CaHAs [Pnma] | r2SCAN (remark: doubtful) | electron effective mass: 0.48 m_0